First-principles data

PBEsol run on SrLa (P4/nmm), with the lattice vectors of CaLa finished: mean density of states in a window of roughly ±0.2 eV centred on EF = 1.172 states/eV per atom, Drude plasma energy ħω_p averaged over directions = 3.006 eV, unscreened plasma energy in the basal plane = 3.515 eV, c-axis Drude plasma frequency = 1.548 eV, bulk resistivity × MFP, directional mean = 18.34 10⁻¹⁶ Ω m², basal-plane ρλ = 13.67 10⁻¹⁶ Ω m²
LAK run on InAu2Sb (R-3m) finished: mean density of states in a window of roughly ±0.2 eV centred on EF = 0.430 states/eV per atom, average band velocity magnitude at EF = 11.09 10⁵ m/s
vdW-DF-cx run on ScPt2Cu (I4/mmm) finished: mean density of states in a window of roughly ±0.2 eV centred on EF = 0.340 states/eV per atom, average band velocity magnitude at EF = 6.250 10⁵ m/s
PBEsol run on HfTiCu4Al2 (P-6m2) finished: mean density of states in a window of roughly ±0.2 eV centred on EF = 0.373 states/eV per atom, VRH shear modulus G = 78.58 GPa, E_VRH = 199.7 GPa, C11 = 254.4 GPa, C12 = 103.6 GPa, C13 = 78.59 GPa